Computed values

| Crystal | System | Method | Remark | Result |
|---|---|---|---|---|
| solid Zr(C8H14NO2)2(OiPr)2 (C8H14NO2 has SMILES CCN(CC)C(=O)C=C(C)[O-]) | molecular crystal in the P21/c structure, primitive cell of 4 formula units | r2SCAN-D4//rev-vdW-DF2 | the same calculation in rev-vdW-DF2 missed its lab check on differences between like compounds | sublimation energy excluding zero-point and thermal contributions 161.3 kJ/mol; ΔH$_{sub}$(298 K) estimated as ΔE$_{static}$ − 2RT 156.4 kJ/mol; D4 London dispersion contribution to the sublimation energy (no vibrations) 96.0 kJ/mol |
| solid Ir(C6H10)(C5H5) (C6H10 has SMILES C=C(C)C(=C)C) | molecular crystal, sp. gr. P21/c, Z(primitive) = 4, assumed isotypic with the Co analogue | rev-vdW-DF2 | this method missed its lab check on differences between like compounds; this functional's sublimation energies depend on the pseudopotentials | sublimation energy excluding zero-point and thermal contributions 92.5 kJ/mol; sublimation enthalpy ΔH$_{sub}$ at 298 K 87.1 kJ/mol; crystal dissociation energy into unrelaxed monomers 95.0 kJ/mol; ΔE$_{relax}$ (isolated molecule, crystal geometry → optimized geometry) -2.5 kJ/mol |
| solid Mo(C5H4tBu)2(Se2) | molecular crystal in the P21/c structure, primitive cell of 4 formula units | PBE0-D4//rev-vdW-DF2 | the same calculation in rev-vdW-DF2 missed its lab check on differences between like compounds | sublimation energy excluding zero-point and thermal contributions 135.6 kJ/mol; ΔH$_{sub}$(298 K) estimated as ΔE$_{static}$ − 2RT 130.6 kJ/mol; D4 London dispersion contribution to the sublimation energy (no vibrations) 128.1 kJ/mol |
| Re(C$_{5}$H$_{5}$)(CO)$_{3}$ crystal | molecular crystal, sp. gr. P21/c, Z(primitive) = 4, assumed isotypic with the Mn analogue | PBE0-D4//rev-vdW-DF2 | the same calculation in rev-vdW-DF2 missed its lab check on differences between like compounds | sublimation energy excluding zero-point and thermal contributions 87.9 kJ/mol; sublimation enthalpy ΔH$_{sub}$ at 298 K 81.4 kJ/mol; D4 London dispersion contribution to the sublimation energy (no vibrations) 81.6 kJ/mol |